Computed values

Zn3PtRhNa in No. 191 by DFT-r2SCAN → magnetic moment per atom 0.0 μ_B/atom
ZrScLiO4 in No. 26 by DFT-r2SCAN → ρ 4.13 g/cm³, cohesive energy 6.65 eV atom⁻¹
MnMgF4 in No. 109 by r2SCAN+U → maximum local moment m_max 4.22 Bohr magnetons, magnetization 0.00 T, energetic preference for ferromagnetism over the lowest-lying alternative ordering -9 meV per magnetic atom
VAu2 in P6/mmm by DFT-PBE → ρ 14.86 g/cm³, energy relative to competing phases 152 meV/atom, cohesive energy 3.72 eV atom⁻¹
ZrIrSn in P-62c by DFT-r2SCAN → formation energy from the elements -0.8 eV atom⁻¹
Mo3WLaN5 in No. 47 by DFT-r2SCAN → magnetic moment per atom 0.0 μ_B/atom
BaSrBe2O7B2 in No. 149 by r2SCAN+rVV10 → formation energy from the elements -3.1 eV atom⁻¹
Sn4GeTe4Se in R3m by r2SCAN+rVV10 → formation energy from the elements -0.3 eV atom⁻¹